Calculated properties

Within DD-PBE0 on HSE06 geometries, a complex of cadmium at the gallium position and manganese at the gallium position in wurtzite GaN (P6₃mc) (charge +1, spin 1, about Cs symmetry, nucleus: Ga with 4 N at 1.93 to 2.04 Å, 3.18 Å from the atom with the most spin) is found to have a ⁶⁹Ga quadrupolar coupling constant CQ of 25.8 MHz and an integrated spin magnetization in the atom's Voronoi volume of 0.007 electrons.